Calculated properties

formula, space group, theory, ΔHf [eV/atom]
C4Co, #164, r2SCAN+rVV10, 0.04
Ir3Si4W, #11, r2SCAN meta-GGA, -0.59